Calculated properties

We ran r2SCAN on CsK2 (P6_3/mmc) and found that its total magnetic moment per atom is 0.00 Bohr magnetons per atom.

When BiBrS (Pnma) is calculated with PBE, the total magnetic moment per atom is 0.00 Bohr magnetons per atom.

We ran rev-vdW-DF2 on BaMg2Sb2 (P-3m1) and found that its total magnetic moment per atom is 0.00 Bohr magnetons per atom.

We ran r2SCAN+rVV10 on Bi3Sm (Pm-3m) (remark: 4f moments left out) and found that its total magnetic moment per atom is 0.00 Bohr magnetons per atom.